We ran HSE06 (partly with r2SCAN force constants) + T-matrix and Boltzmann transport on C_O in bixbyite indium oxide (space group Ia-3) (relaxed off-site C, interstitial–vacancy-like configuration, defect charge +4, excluding scattering by free electrons and holes) (remark: the same calculation in r2SCAN missed its lab check on dopants that give free carriers; the defect's scattering is probably a little low; the change in the bonds probably reaches beyond the atoms calculated; rough, as it's largely extrapolated to long waves; rough, as an atom is too loosely held to be harmonic) and found that its κph (T = 300 K, n_def = 1 × 10²¹ cm⁻³) is 4.18 W m⁻¹ K⁻¹.